DFT results

[rev-vdW-DF2 with HSE06 band edges] cubic scandium(III) oxide, interstitial Li atom, using elemental reference phases for the atomic chemical potentials (remark: a lower state may be missing; not checked against measurements): formation energy (EF = Eg/2) = -0.62 eV, preferred defect charge q with the electron chemical potential at mid-gap = 1 e